Calculated properties

FePd9Sn2 [P4/mmm], neutral antisite Pd on the Sn sublattice, 24-atom cell; DFT-LDA; mean density of states in a window of roughly ±0.4 eV centred on EF: 0.891 states/eV per atom; spin polarisation near the Fermi level: -14.69 %; cell spin magnetic moment: 8.417 μB; maximum site-projected spin moment: 3.209 μB
Nb5Te4 [I4/m], Pb substitutional on Nb (12-fold site), 1 in 15; WC (remark: doubtful: it includes the strain energy of another functional's geometry); substitutional energy: 2.61 eV